Simulation summary

r²SCAN predicts that Fe2Co3Si (Cmmm, #65) has a mean interband contribution to Im ε between 800 and 2500 nm of 23.7, a spectrally averaged (700–1350 nm) volume-normalised absorption of a small nanosphere in water of 6.2 μm² per μm³ and a spectrally averaged (400–700 nm) volume-normalised absorption of a small nanosphere in water of 12.4 μm² per μm³.

r²SCAN+rVV10 predicts that Fe2Zn (P-3m1, #164) has a mean interband contribution to Im ε between 800 and 2500 nm of 16.6, a spectrally averaged (700–1350 nm) volume-normalised absorption of a small nanosphere in water of 6.7 μm² per μm³ and a spectrally averaged (400–700 nm) volume-normalised absorption of a small nanosphere in water of 16.2 μm² per μm³.

r²SCAN gives Zr2NiP (P2_1/m, #11) a mean interband contribution to Im ε between 800 and 2500 nm of 33.0, a spectrally averaged (700–1350 nm) volume-normalised absorption of a small nanosphere in water of 6.6 μm² per μm³ and a spectrally averaged (400–700 nm) volume-normalised absorption of a small nanosphere in water of 13.9 μm² per μm³.

r²SCAN predicts that La4Ge2Bi (I-42d) has a mean interband contribution to Im ε between 800 and 2500 nm of 17.6, a spectrally averaged (700–1350 nm) volume-normalised absorption of a small nanosphere in water of 5.3 μm² per μm³ and a spectrally averaged (400–700 nm) volume-normalised absorption of a small nanosphere in water of 13.3 μm² per μm³.

r²SCAN gives L12 LuPd3 a mean interband contribution to Im ε between 800 and 2500 nm of 7.7, a spectrally averaged (700–1350 nm) volume-normalised absorption of a small nanosphere in water of 8.0 μm² per μm³ and a spectrally averaged (400–700 nm) volume-normalised absorption of a small nanosphere in water of 7.7 μm² per μm³.

r²SCAN predicts that C15b MgCu4Sn has a mean interband contribution to Im ε between 800 and 2500 nm of 33.9, a spectrally averaged (700–1350 nm) volume-normalised absorption of a small nanosphere in water of 1.73 μm² per μm³ and a spectrally averaged (400–700 nm) volume-normalised absorption of a small nanosphere in water of 11.8 μm² per μm³.

r²SCAN predicts that Sc2Co3Si (P6_3/mmc, #194) has a mean interband contribution to Im ε between 800 and 2500 nm of 39.7, a spectrally averaged (700–1350 nm) volume-normalised absorption of a small nanosphere in water of 3.9 μm² per μm³ and a spectrally averaged (400–700 nm) volume-normalised absorption of a small nanosphere in water of 13.3 μm² per μm³.

r²SCAN gives Zr4AgIn3 (I4/mmm, #139) a mean interband contribution to Im ε between 800 and 2500 nm of 30.6, a spectrally averaged (700–1350 nm) volume-normalised absorption of a small nanosphere in water of 6.9 μm² per μm³ and a spectrally averaged (400–700 nm) volume-normalised absorption of a small nanosphere in water of 16.0 μm² per μm³.

r²SCAN predicts that V5Ge (Cmmm, #65) has a mean interband contribution to Im ε between 800 and 2500 nm of 50.6, a spectrally averaged (700–1350 nm) volume-normalised absorption of a small nanosphere in water of 3.9 μm² per μm³ and a spectrally averaged (400–700 nm) volume-normalised absorption of a small nanosphere in water of 9.9 μm² per μm³.

r²SCAN+rVV10 gives Cu3TeSe4 (Cmmm, #65) a mean interband contribution to Im ε between 800 and 2500 nm of 51.1, a spectrally averaged (700–1350 nm) volume-normalised absorption of a small nanosphere in water of 3.6 μm² per μm³ and a spectrally averaged (400–700 nm) volume-normalised absorption of a small nanosphere in water of 20.8 μm² per μm³.

r²SCAN predicts that half-Heusler NiZnSb has a mean interband contribution to Im ε between 800 and 2500 nm of 6.2, a spectrally averaged (700–1350 nm) volume-normalised absorption of a small nanosphere in water of 11.2 μm² per μm³ and a spectrally averaged (400–700 nm) volume-normalised absorption of a small nanosphere in water of 11.7 μm² per μm³.

r²SCAN gives Zr5O2 (C2/c, #15) a mean interband contribution to Im ε between 800 and 2500 nm of 35.1, a spectrally averaged (700–1350 nm) volume-normalised absorption of a small nanosphere in water of 5.0 μm² per μm³ and a spectrally averaged (400–700 nm) volume-normalised absorption of a small nanosphere in water of 13.8 μm² per μm³.

r²SCAN gives Sc5Re2C7 (Cmmm, #65) a mean interband contribution to Im ε between 800 and 2500 nm of 17.5, a spectrally averaged (700–1350 nm) volume-normalised absorption of a small nanosphere in water of 5.8 μm² per μm³ and a spectrally averaged (400–700 nm) volume-normalised absorption of a small nanosphere in water of 11.7 μm² per μm³.

r²SCAN gives FeB-type TiSi (Pnma) a mean interband contribution to Im ε between 800 and 2500 nm of 39.9, a spectrally averaged (700–1350 nm) volume-normalised absorption of a small nanosphere in water of 5.2 μm² per μm³ and a spectrally averaged (400–700 nm) volume-normalised absorption of a small nanosphere in water of 15.4 μm² per μm³.

r²SCAN+D4 gives Sb8S3 (R-3m, #166) a mean interband contribution to Im ε between 800 and 2500 nm of 18.2.

r²SCAN gives ErNi5H6 (P3m1, #156) a mean interband contribution to Im ε between 800 and 2500 nm of 33.4, a spectrally averaged (700–1350 nm) volume-normalised absorption of a small nanosphere in water of 7.4 μm² per μm³ and a spectrally averaged (400–700 nm) volume-normalised absorption of a small nanosphere in water of 24.7 μm² per μm³.

r²SCAN gives Tb2Cr2C3 (C2/m) a mean interband contribution to Im ε between 800 and 2500 nm of 24.9, a spectrally averaged (700–1350 nm) volume-normalised absorption of a small nanosphere in water of 7.1 μm² per μm³ and a spectrally averaged (400–700 nm) volume-normalised absorption of a small nanosphere in water of 14.4 μm² per μm³.

r²SCAN predicts that Sc2BiO (P4/nmm, #129) has a mean interband contribution to Im ε between 800 and 2500 nm of 14.0, a spectrally averaged (700–1350 nm) volume-normalised absorption of a small nanosphere in water of 8.4 μm² per μm³ and a spectrally averaged (400–700 nm) volume-normalised absorption of a small nanosphere in water of 13.1 μm² per μm³.

r²SCAN gives YNi3ZnAl (P2/m) a mean interband contribution to Im ε between 800 and 2500 nm of 33.3, a spectrally averaged (700–1350 nm) volume-normalised absorption of a small nanosphere in water of 5.4 μm² per μm³ and a spectrally averaged (400–700 nm) volume-normalised absorption of a small nanosphere in water of 22.8 μm² per μm³.

r²SCAN predicts that Ti8C3N4 (C2/m, #12) has a mean interband contribution to Im ε between 800 and 2500 nm of 34.4, a spectrally averaged (700–1350 nm) volume-normalised absorption of a small nanosphere in water of 5.9 μm² per μm³ and a spectrally averaged (400–700 nm) volume-normalised absorption of a small nanosphere in water of 18.4 μm² per μm³.

r²SCAN gives hafnium digermanide (Cmcm, #63) a mean interband contribution to Im ε between 800 and 2500 nm of 35.6, a spectrally averaged (700–1350 nm) volume-normalised absorption of a small nanosphere in water of 3.6 μm² per μm³ and a spectrally averaged (400–700 nm) volume-normalised absorption of a small nanosphere in water of 10.5 μm² per μm³.

r²SCAN gives Ti2TaC3 (P-3m1, #164) a mean interband contribution to Im ε between 800 and 2500 nm of 8.1, a spectrally averaged (700–1350 nm) volume-normalised absorption of a small nanosphere in water of 11.1 μm² per μm³ and a spectrally averaged (400–700 nm) volume-normalised absorption of a small nanosphere in water of 9.3 μm² per μm³.

r²SCAN predicts that Fe13Co3 (P4/mmm, #123) has a mean interband contribution to Im ε between 800 and 2500 nm of 24.2, a spectrally averaged (700–1350 nm) volume-normalised absorption of a small nanosphere in water of 5.9 μm² per μm³ and a spectrally averaged (400–700 nm) volume-normalised absorption of a small nanosphere in water of 14.2 μm² per μm³.

r²SCAN gives Ti3SiN2 (P63/mmc) a mean interband contribution to Im ε between 800 and 2500 nm of 57.5, a spectrally averaged (700–1350 nm) volume-normalised absorption of a small nanosphere in water of 2.7 μm² per μm³ and a spectrally averaged (400–700 nm) volume-normalised absorption of a small nanosphere in water of 19.3 μm² per μm³.

r²SCAN gives Pd16B3 (C2/c, #15) a mean interband contribution to Im ε between 800 and 2500 nm of 33.5, a spectrally averaged (700–1350 nm) volume-normalised absorption of a small nanosphere in water of 4.9 μm² per μm³ and a spectrally averaged (400–700 nm) volume-normalised absorption of a small nanosphere in water of 20.1 μm² per μm³.

r²SCAN gives BaNi2Si2 (Cmcm) a mean interband contribution to Im ε between 800 and 2500 nm of 18.8, a spectrally averaged (700–1350 nm) volume-normalised absorption of a small nanosphere in water of 7.3 μm² per μm³ and a spectrally averaged (400–700 nm) volume-normalised absorption of a small nanosphere in water of 21.5 μm² per μm³.

r²SCAN gives Sr2Rh12Si7 (P-6, #174) a mean interband contribution to Im ε between 800 and 2500 nm of 42.8, a spectrally averaged (700–1350 nm) volume-normalised absorption of a small nanosphere in water of 4.7 μm² per μm³ and a spectrally averaged (400–700 nm) volume-normalised absorption of a small nanosphere in water of 16.1 μm² per μm³.

r²SCAN predicts that LaFe2Ge2 (I4/mmm, #139) has a mean interband contribution to Im ε between 800 and 2500 nm of 26.4, a spectrally averaged (700–1350 nm) volume-normalised absorption of a small nanosphere in water of 6.1 μm² per μm³ and a spectrally averaged (400–700 nm) volume-normalised absorption of a small nanosphere in water of 16.1 μm² per μm³.

r²SCAN predicts that Pd5Se2 (C2/c, #15) has a mean interband contribution to Im ε between 800 and 2500 nm of 44.1, a spectrally averaged (700–1350 nm) volume-normalised absorption of a small nanosphere in water of 5.6 μm² per μm³ and a spectrally averaged (400–700 nm) volume-normalised absorption of a small nanosphere in water of 19.1 μm² per μm³.

r²SCAN gives Sc4BiS2 (Cmcm) a mean interband contribution to Im ε between 800 and 2500 nm of 32.9, a spectrally averaged (700–1350 nm) volume-normalised absorption of a small nanosphere in water of 7.8 μm² per μm³ and a spectrally averaged (400–700 nm) volume-normalised absorption of a small nanosphere in water of 21.6 μm² per μm³.

r²SCAN gives Sc2PtGe (Fm-3m, #225) a mean interband contribution to Im ε between 800 and 2500 nm of 23.9, a spectrally averaged (700–1350 nm) volume-normalised absorption of a small nanosphere in water of 9.3 μm² per μm³ and a spectrally averaged (400–700 nm) volume-normalised absorption of a small nanosphere in water of 15.4 μm² per μm³.

r²SCAN predicts that Ta2CN (P4/mmm, #123) has a mean interband contribution to Im ε between 800 and 2500 nm of 29.6, a spectrally averaged (700–1350 nm) volume-normalised absorption of a small nanosphere in water of 1.41 μm² per μm³ and a spectrally averaged (400–700 nm) volume-normalised absorption of a small nanosphere in water of 27.7 μm² per μm³.